Calculated properties

We ran rVV10 on CuCrSi2Te6 (R3, no. 146) and found that its magnetic moment per atom is 0.25 μB per atom. We ran HSE06+D3 on Al2SeSI2 (P-1, no. 2) and found that its softest optical mode frequency at q = 0 (negative if unstable) is 20.18 1/cm. We ran vdW-DF on IrBa (R-3m, no. 166) (remark: doubtful) and found that its magnetic moment per atom is 0.00 μB per atom. When B2PAs (P-4m2) is calculated with SOGGA11 (remark: doubtful), the static dielectric constant κ is 10.2. We ran DFT-HSE06 on Mo5W (P-3m1, no. 164) and found that its formation enthalpy is 0.00 eV atom⁻¹. When AgZnSn (P63mc) is calculated with DFT-r2SCAN, the mean atomic volume is 23.1 A^3/atom. When A15 IrMo3 is calculated with DFT-r2SCAN, the bulk modulus B0 is 301 GPa. We ran HSE06+D3(BJ) on 1T-HfS2 (P-3m1) (+3.6% shear strain between [1-100] and [11-20]) and found that its calculated Eg is 1.77 eV. When unstrained HfS2 (P-3m1) is measured, the band gap is 1.96 eV (indirect).